Crystal  System  Theory  Remark  Result
isolated system of one neutral calcium atom and one neutral molybdenum atom  lowest electronic state found, positive when Mo carries the partial positive charge  scalar-relativistic r2SCAN  -  dipole moment (1.2 Å apart) 0.66 D; dipole moment (1.3 Å apart) 0.04 D; dipole moment (1.4 Å apart) -0.67 D; dipole moment (1.5 Å apart) -1.36 D; dipole moment (1.6 Å apart) -2.00 D; dipole moment (1.8 Å apart) -3.09 D
Cu2O(100) surface bearing 5.6 bridging OH groups per nm², representing the native oxide of copper  reaction C4H12NOSi* + H* → C4H13NOSi at a full inhibitor layer of bis(dimethylamino)dimethylsilane (bound by SiMe2(NMe2)2 + H* → SiC4H12N* + C2H7N; 1.4 per nm²), 1.43 nm² of surface per supercell  transition-state theory on rev-vdW-DF2//r2SCAN+rVV10  r2SCAN+rVV10 missed its lab check on layers' densities and losses; a higher saddle may lie on the way; the saddle may be that of another motion  Arrhenius activation energy of the forward reaction (250 °C) 2.00 eV; log10 of the rate constant of the forward reaction in s⁻¹ (250 °C) -6.8; log10 of the reverse rate constant in s⁻¹ (250 °C) 11.3